DFT results

formula, system, method, Si-O Wiberg bond order (bond to the leaving group), intrinsic atomic orbital charge on the central Si [e], intrinsic atomic orbital charge on the leaving O [e], Si-O Wiberg bond order (forming bond)
first transition state in the aqueous cleavage of the Si-O bond of SiH(SiH3)2-OH (a cluster model of silicon) by water, "3 further explicit waters, in pure water, associative path; at this point: Si-O forms and 2 H transfers", ωB97M-V/SMD//B3LYP-D4, 0.62, 0.80, -0.87, 0.43